[PBE0] cubic KTO, As at the O position, 1 out of 24: calculated E_LUMO − E_HOMO = 0.000 eV, total spin moment ms of the cell = 1 Bohr magnetons, largest on-site spin moment = 0.420 Bohr magnetons
[PBE] Li16N8Nb2O (No. 148), neutral vacant Li site (next to 6 Li and 4 N), supercell of 27 atoms (remark: doubtful): calculated widest DOS gap near the Fermi level EF = 3.413 eV